r2SCAN+rVV10 run on HfF4 on am-SiO2 with a surface OH concentration of 4.1×10¹⁴ cm⁻², molecularly adsorbed at 0.69 per nm² (remark: one small patch, and a learned potential made the glass; the surface is metastable, as it has a lower form) finished: distortion energy of the surface on adsorption = 0.57 eV, molecular deformation energy on adsorption = 0.83 eV, adsorbate-surface interaction energy E_int at the adsorbed geometry = -3.08 eV, adsorption energy contribution from nonlocal vdW correlation = -0.26 eV, zero-point vibrational energy difference upon adsorption = 0.03 eV, highest harmonic vibrational frequency of the adsorbate = 686 1/cm
r2SCAN+rVV10 run on C2H6 adsorbed on Si(100)-(2×1), with one Cl on each dimer atom, coverage 0.85 per nm², intact finished: distortion energy of the surface on adsorption = 0.00 eV, molecular deformation energy on adsorption = 0.00 eV, adsorbate-surface interaction energy E_int at the adsorbed geometry = -0.17 eV, adsorption energy contribution from nonlocal vdW correlation = -0.12 eV